Calculated properties

clean α-Al2O3(0001) slab, Mo atom (in F5Mo; bonded to 5 F, and to 3 O of the surface) of the adsorbed product of the step MoF6 → MoF5* + F*, θ = 0.73 nm⁻²
functional: r2SCAN+rVV10
remark: the product may have lower forms
smallest bonded Mo–F distance: 1.84 Å
maximum bond distance r_max(Mo–F): 2.19 Å
minimum Mo–O bond distance to the substrate: 1.81 Å
largest Mo(adsorbate)–O(surface) bond distance: 2.29 Å
Δz above the uppermost heavy atom of the adsorbate-free surface: 1.3 Å